Computed values

r2SCAN+rVV10 predicts that Pu3RbI8 (R-3m) has an E_form of -1.4 eV/atom.
r2SCAN predicts that SnZn4Sr2Ge3 (P-4m2) has an E_form of -0.4 eV/atom.
r2SCAN+rVV10 gives Hg5S4Cl2 (Cm) an E_form of -0.3 eV/atom.
r2SCAN gives ZnCr2O7 (P21) an E_form of -1.7 eV/atom.
r2SCAN+U+rVV10 predicts that TlV2Cl6 (C2/m) has an E_form of -1.5 eV/atom.
r2SCAN+U gives NbNiO4 (C2/m) an E_form of -2.1 eV/atom.
r2SCAN gives IrMoP (Pnma) an E_form of -0.5 eV/atom.
r2SCAN+rVV10 gives Ca3BrCl5 (Cmmm) an E_form of -2.7 eV/atom.